Calculated properties

Crystal & Case & Method & Remark & ΔE_B(O 1s, initial state) with respect to the pristine-film O average [eV] & O 1s BE shift (initial state only, same atom, defective minus pristine) [eV] \\
\hline
amorphous InGaZnO_x (In/Ga/Zn molar ratio 10/1/1) & O atom (bonded to 2 In and 2 Zn; 3.56 Å from the defect) at an O vacancy holding two H (charge +2; as one H on metal and a hydroxyl; the missing O was bonded to 3 In and 1 Zn; nearest metals In at 1.9 Å, In at 2.3 Å, Zn at 2.6 Å, In at 2.8 Å and In at 3.4 Å) & r2SCAN & not checked against measurements; a learned potential made the glass; without the cell's charged background, about 0.2 eV higher per unit of positive charge; with the core hole its sign may differ & -0.01 & 0.00 \\
InGaZnO₄ in the amorphous phase & O atom (bonded to 2 Ga and 1 Zn; 2.67 Å from the defect) at interstitial H (charge -1; as H on metal; nearest metals Ga at 1.8 Å, In at 2.0 Å, Ga at 2.9 Å, In at 2.9 Å and In at 3.0 Å) & r2SCAN & not checked against measurements; a learned potential made the glass; usually not the lowest form at this charge; without the cell's charged background, about 0.2 eV higher per unit of positive charge; with the core hole its sign may differ & 0.07 & 0.03 \\
amorphous In-Ga-Zn oxide (In:Ga:Zn = 4:2:3) & O atom (bonded to 2 In, 1 Ga and 1 Zn; 3.99 Å from the defect) at interstitial H (charge +1; as a hydroxyl; nearest metals Zn at 2.5 Å, In at 2.6 Å, Ga at 2.6 Å, In at 3.3 Å and Ga at 3.4 Å) & r2SCAN & not checked against measurements; a learned potential made the glass; includes a lasting rearrangement of the glass; without the cell's charged background, about 0.2 eV higher per unit of positive charge; with the core hole its sign may differ & 0.10 & -0.04 \\
Ga₂O₃ in the amorphous phase & O atom (bonded to 3 Ga; 3.46 Å from the defect) at an O vacancy (charge 0; the missing O was bonded to 3 Ga; nearest metals Ga at 1.2 Å, Ga at 1.9 Å, Ga at 2.5 Å, Ga at 3.3 Å and Ga at 3.4 Å) & r2SCAN & not checked against measurements; a learned potential made the glass; includes a lasting rearrangement of the glass; with the core hole its sign may differ & 0.37 & -0.46 \\
amorphous InGaZnO_x (In/Ga/Zn molar ratio 5/1/3) & O atom (bonded to 3 In and 1 Zn; 3.67 Å from the defect) at interstitial H (charge -1; as a hydroxyl; nearest metals Zn at 2.4 Å, In at 2.6 Å, Zn at 2.6 Å, In at 2.7 Å and Zn at 2.9 Å) & r2SCAN & not checked against measurements; a learned potential made the glass; it may ionize in a larger cell; metals trap two of the electrons, and in HSE06 such forms are almost never as stable as charge +1; includes a lasting rearrangement of the glass; without the cell's charged background, about 0.2 eV higher per unit of positive charge; with the core hole its sign may differ & -0.49 & -0.12 \\
amorphous In-Zn oxide (In:Zn = 1:3) & O atom (bonded to 1 In and 3 Zn; 3.11 Å from the defect) at an O vacancy holding one H (charge +1; as H on metal; the missing O was bonded to 1 In and 3 Zn; nearest metals Zn at 1.9 Å, Zn at 2.0 Å, In at 2.3 Å, Zn at 2.4 Å and Zn at 3.1 Å) & r2SCAN & not checked against measurements; a learned potential made the glass; without the cell's charged background, about 0.2 eV higher per unit of positive charge; with the core hole its sign may differ & -0.17 & 0.01 \\
amorphous oxide of In and Ga in the atomic ratio 2:1 & O atom (bonded to 3 In and 1 Ga; 3.59 Å from the defect) at interstitial H (charge +1; as a hydroxyl; nearest metals In at 2.6 Å, In at 2.6 Å, In at 2.9 Å, In at 3.2 Å and Ga at 3.4 Å) & r2SCAN & not checked against measurements; a learned potential made the glass; without the cell's charged background, about 0.2 eV higher per unit of positive charge; with the core hole its sign may differ & 0.11 & 0.03 \\
amorphous InGaZnO_x (In/Ga/Zn molar ratio 2/1/3) & O atom (bonded to 1 In, 1 Ga and 2 Zn; to 3 Zn without the defect; 2.38 Å from the defect) at interstitial H (charge -1; as H on metal; nearest metals Zn at 1.6 Å, Zn at 1.9 Å, Zn at 2.8 Å, Zn at 3.0 Å and In at 3.1 Å) & r2SCAN & not checked against measurements; a learned potential made the glass; the structure isn't a minimum in HSE06; usually not the lowest form at this charge; without the cell's charged background, about 0.2 eV higher per unit of positive charge; with the core hole its sign may differ & -0.41 & -0.26 \\
amorphous InGaZnO_x (In/Ga/Zn molar ratio 3/1/2) & O atom (bonded to 3 In and 1 Zn; to 2 In and 1 Zn without the defect; 3.31 Å from the defect) at interstitial H (charge +1; as a hydroxyl; nearest metals Zn at 2.2 Å, Ga at 2.5 Å, In at 2.6 Å, In at 2.9 Å and In at 2.9 Å) & r2SCAN & not checked against measurements; a learned potential made the glass; without the cell's charged background, about 0.2 eV higher per unit of positive charge; with the core hole its sign may differ & -0.13 & 0.29 \\
amorphous oxide of In and Ga in the atomic ratio 1:2 & O atom (bonded to 1 In and 2 Ga; 2.91 Å from the defect) at an O vacancy holding one H (charge +1; as H on metal; the missing O was bonded to 4 Ga; nearest metals Ga at 1.8 Å, Ga at 2.0 Å, Ga at 2.2 Å, Ga at 2.2 Å and Ga at 3.3 Å) & r2SCAN & not checked against measurements; a learned potential made the glass; without the cell's charged background, about 0.2 eV higher per unit of positive charge; with the core hole its sign may differ & -0.34 & -0.17 \\
amorphous InGaZnO_x (In/Ga/Zn molar ratio 1/1/4) & O atom (neighbours Zn at 1.90 Å (which has 3 O), Ga at 1.93 Å (5 O), In at 2.16 Å (4 O); 2.15 Å from the defect) at an O vacancy (charge +2; the missing O was bonded to 1 In and 3 Zn; nearest metals In at 1.6 Å, Zn at 2.5 Å, Zn at 2.5 Å, Zn at 2.7 Å and Ga at 3.0 Å) & r2SCAN & not checked against measurements; a learned potential made the glass; without the cell's charged background, about 0.2 eV higher per unit of positive charge; with the core hole its sign may differ & 0.51 & 0.86 \\
amorphous oxide of In and Zn in the atomic ratio 1:1 & O atom (bonded to 3 In and 1 Zn; 3.84 Å from the defect) at an O vacancy holding one H (charge +1; as H on metal; the missing O was bonded to 4 In; nearest metals In at 2.1 Å, In at 2.2 Å, In at 2.8 Å, Zn at 3.2 Å and In at 3.2 Å) & r2SCAN & not checked against measurements; a learned potential made the glass; includes a lasting rearrangement of the glass; without the cell's charged background, about 0.2 eV higher per unit of positive charge; with the core hole its sign may differ & 0.17 & 0.11 \\
amorphous In-Ga-Zn oxide (In:Ga:Zn = 1:2:1) & O atom (of a hydroxyl; neighbours In at 2.21 Å (which has 6 O), In at 2.25 Å (5 O); H at 0.977 Å; 0.98 Å from the defect) at interstitial H (charge +1; as a hydroxyl; nearest metals Ga at 2.4 Å, In at 2.6 Å, In at 2.7 Å, In at 2.9 Å and In at 3.0 Å) & r2SCAN & not checked against measurements; a learned potential made the glass; without the cell's charged background, about 0.2 eV higher per unit of positive charge; with the core hole its sign may differ & 0.27 & 0.60 \\
amorphous InGaZnO_x (In/Ga/Zn molar ratio 2/1/1) & O atom (bonded to 1 In and 2 Ga; 3.88 Å from the defect) at interstitial H (charge -1; as H on metal; nearest metals In at 1.8 Å, In at 1.9 Å, Ga at 2.8 Å, In at 3.4 Å and Ga at 3.5 Å) & r2SCAN & not checked against measurements; a learned potential made the glass; usually not the lowest form at this charge; without the cell's charged background, about 0.2 eV higher per unit of positive charge; with the core hole its sign may differ & 0.17 & -0.06 \\
amorphous In-Ga-Zn oxide (In:Ga:Zn = 1:4:1) & O atom (bonded to 1 In, 1 Ga and 2 Zn; 2.62 Å from the defect) at interstitial H (charge -1; as H on metal; nearest metals Ga at 1.6 Å, Zn at 2.5 Å, Ga at 2.7 Å, In at 2.9 Å and In at 3.3 Å) & r2SCAN & not checked against measurements; a learned potential made the glass; usually not the lowest form at this charge; without the cell's charged background, about 0.2 eV higher per unit of positive charge; with the core hole its sign may differ & 0.14 & 0.06 \\
amorphous oxide of In and Ga in the atomic ratio 1:1 & O atom (of a hydroxyl; neighbours Ga at 1.89 Å (which has 3 O), In at 2.16 Å (7 O); H at 0.980 Å; 0.98 Å from the defect) at an O vacancy holding two H (charge +2; as one H on metal and a hydroxyl; the missing O was bonded to 1 In and 2 Ga; nearest metals Ga at 1.6 Å, In at 2.1 Å, Ga at 2.7 Å, Ga at 3.0 Å and In at 3.2 Å) & r2SCAN & not checked against measurements; a learned potential made the glass; without the cell's charged background, about 0.2 eV higher per unit of positive charge; with the core hole its sign may differ & 0.92 & 1.42 \\